First-principles data

r2SCAN+rVV10 gives RbGdTe4 (P4/nbm, no. 125) a CBM effective mass of 0.71 m_0.
r2SCAN+rVV10 gives SrS2O6 (R3) a CBM effective mass of 0.90 m_0.
r2SCAN+rVV10 gives Tl2ZrI4Br2 (C2/m, no. 12) a CBM effective mass of 1.20 m_0.
r2SCAN gives Rb2LaSmO4 (P2/m, no. 10) a CBM effective mass of 0.67 m_0.
r2SCAN+rVV10 predicts that BaAu2SiTe4 (I222) has a CBM effective mass of 0.36 m_0.
r2SCAN+U+rVV10 gives Cs2RbMoBr6 (Fm-3m, no. 225) a CBM effective mass of 0.99 m_0.
r2SCAN+U gives TiMo(PO4)3 (R3c, no. 161) a CBM effective mass of 7.30 m_0.
r2SCAN+rVV10 predicts that YTeAt (Pmmn, no. 59) has a CBM effective mass of 0.74 m_0.
r2SCAN gives Na2ReO3 (P63/mcm, no. 193) a CBM effective mass of 0.86 m_0.
r2SCAN+rVV10 gives K3TiBr7 (Cm) a CBM effective mass of 7.50 m_0.
r2SCAN+rVV10 predicts that C2H2CdClN3 (C2/c) has a CBM effective mass of 0.63 m_0.
r2SCAN predicts that Na6BrCl5 (C2/m, no. 12) has a CBM effective mass of 0.40 m_0.
r2SCAN predicts that KGdBeS3 (Cmcm) has a CBM effective mass of 1.00 m_0.
r2SCAN+rVV10 gives CsGaThS4 (P21/m, no. 11) a CBM effective mass of 1.30 m_0.
r2SCAN predicts that Ag9Ge2O8(NO3) (P1, no. 1) has a CBM effective mass of 0.52 m_0.
r2SCAN+rVV10 predicts that K2PdTe2 (Immm) has a CBM effective mass of 0.43 m_0.
r2SCAN predicts that AcPuN3 (C2/m, no. 12) has a CBM effective mass of 4.00 m_0.
r2SCAN predicts that Na3Np2TcN6 (C2/m, no. 12) has a CBM effective mass of 0.31 m_0.
r2SCAN+rVV10 gives RbCl3 (Pnma, no. 62) a CBM effective mass of 13.00 m_0.
r2SCAN gives Li2SmSbSe4 (P2/m) a CBM effective mass of 0.34 m_0.
r2SCAN+rVV10 gives C4H10NO5P (P-1, no. 2) a CBM effective mass of 14.00 m_0.
r2SCAN+rVV10 predicts that HgBeTe2 (Pmc21, no. 26) has a CBM effective mass of 0.30 m_0.
r2SCAN+U gives Pb4CrSb3O13 (R3m, no. 160) a CBM effective mass of 0.31 m_0.
r2SCAN+U predicts that Cr3Ti(PO4)6 (P1, no. 1) has a CBM effective mass of 5.20 m_0.